Computed values

NaSr3AlAs2Se2 in P2/m
functional: r2SCAN+rVV10
shear modulus of elasticity: 31 GPa
Young's modulus E: 76 GPa

KLiTlGaF6 in F-43m, (331) surface
functional: r²SCAN
surface energy: 0.42 J/m^2

Ba2IrNbO6 in Fm-3m
functional: r²SCAN
density: 8.16 g cm⁻³
formation energy ΔEcp relative to the most competing phases: 10 meV per atom
crystal binding energy relative to isolated atoms: 6.08 eV atom⁻¹

ZnSO4 in Pnma
functional: HSE
calculated minimum direct band gap: 6.25 eV
density: 3.83 g cm⁻³
formation energy ΔEcp relative to the most competing phases: 27 meV per atom
experimental value: density = 3.883 g/cm³ (zinkosite, 298 K)

Tl23Cu8RuBr48 in P-1
functional: r2SCAN+U+rVV10
compression modulus: 27 GPa

In2O3 (indium sesquioxide) in Pna21
functional: HSE
calculated minimum direct band gap: 2.54 eV
experimental value: In2O3 (bixbyite, Ia-3): band gap = 2.9 eV

Sc3CSb in Pm-3m
functional: r2SCAN+rVV10
magnetic moment per atom: 0.00 Bohr magnetons per atom

CoOs3Si4 in Im-3m
functional: r²SCAN
compression modulus: 287 GPa

Sr2AlNbO6 in Fm-3m
functional: HSE
calculated minimum direct band gap: 4.61 eV
density: 5.54 g cm⁻³
formation energy ΔEcp relative to the most competing phases: -30 meV per atom

LiCuAl2S4 in Pc
functional: r²SCAN
hole self-trapping energy: 0.11 eV
hole polaron level depth (ε_pol − E_VBM): 0.36 eV

La3BN3 in P4/mmm
functional: GGA-PBEsol
mean atomic volume: 15.9 A^3/atom

Nb4V3Cr3Si2 in P-6m2
functional: r²SCAN
compression modulus: 217 GPa

Laves phase Mg2Cu3Si, (21-30) surface plane
functional: r²SCAN
surface energy: 1.52 J/m^2

HP-bismuth trioxide in P31c
functional: HSE
E_form: -1.06 eV atom⁻¹
experimental value: Bi2O3 (P21/c): formation enthalpy = -573.9 kJ/mol

Yb2C in P-3m1
functional: r²SCAN
remark: the magnetic order is undecided
magnetic moment per atom: 0.00 Bohr magnetons per atom

Cd31ReTe24Se8 in Cmm2
functional: r2SCAN+rVV10
mean atomic volume: 32.8 A^3/atom